Computed values

Compound; Space group; System; Functional; Remark; Result
wurtzite gallium(III) nitride; -; Mn_Ga center, charge state +2, 2 unpaired electrons, free-carrier scattering neglected, defect concentration 1 × 10²⁰ cm⁻³; PBEsol (partly with r2SCAN force constants) + T-matrix and Boltzmann transport; "the same calculation in r2SCAN missed its lab check on dopants that give free carriers; the defect's scattering is probably a little low; leaves out scattering by the defect's spin or reorientation; the change in the bonds probably reaches beyond the atoms calculated; from a small supercell, whose images affect the defect strongly"; "mean defect scattering rate of 1 THz phonons 0.019 ns⁻¹; mean defect scattering rate of 1.5 THz phonons 0.11 ns⁻¹; mean defect scattering rate of 2 THz phonons 0.43 ns⁻¹; mean defect scattering rate of 3 THz phonons 3.1 ns⁻¹; mean defect scattering rate of 4 THz phonons 19 ns⁻¹; mean defect scattering rate of 6 THz phonons 58 ns⁻¹"
rhombohedral ZnInGaO4 (indium gallium zinc oxide); No. 160; Mg_Ga center, ordered model, q = -1, n_def = 1×10²⁰ cm⁻³, without phonon-carrier scattering; PBEsol (partly with r2SCAN force constants) + T-matrix and Boltzmann transport; "the same calculation in r2SCAN missed its lab check on dopants that give free carriers; the defect's scattering is probably a little low; the real, disordered material conducts heat much less well"; "mean defect scattering rate of 1.5 THz phonons 0.49 ns⁻¹; mean defect scattering rate of 3 THz phonons 7.9 ns⁻¹"
3C-silicon carbide; -; Li_C center, Q = +1 e, N_unpaired = 2, Li shifted off the lattice site (quasi-interstitial with adjacent vacancy), free-carrier scattering omitted, N_defect = 1 x 10^20 cm^-3; HSE06 (partly with r2SCAN force constants) + T-matrix and Boltzmann transport; "the same calculation in r2SCAN missed its lab check on dopants that give free carriers; the defect's scattering is probably a little low; leaves out scattering by the defect's spin or reorientation; from a small supercell, whose images affect the defect strongly; rough, as a distortion around the defect is nearly unstable"; "mean defect scattering rate of 2 THz phonons 1100 ns⁻¹; mean defect scattering rate of 3 THz phonons 74 ns⁻¹; mean defect scattering rate of 4 THz phonons 210 ns⁻¹; mean defect scattering rate of 6 THz phonons 190 ns⁻¹; mean defect scattering rate of 8 THz phonons 170 ns⁻¹; mean defect scattering rate of 12 THz phonons 140 ns⁻¹"
wurtzite zinc(II) oxide; No. 186; B_O center, q = +3, B relaxed into a vacancy–B_i-like complex, phonon–electron scattering omitted, n_def = 1 × 10^20 cm^-3; PBEsol (partly with r2SCAN force constants) + T-matrix and Boltzmann transport; "the same calculation in r2SCAN missed its lab check on dopants that give free carriers; the defect's scattering is probably a little low; from a small supercell, whose images affect the defect strongly; the longest shear waves are probably too slow; the force constants are rough"; "mean defect scattering rate of 0.5 THz phonons 0.30 ns⁻¹; mean defect scattering rate of 1 THz phonons 4.7 ns⁻¹"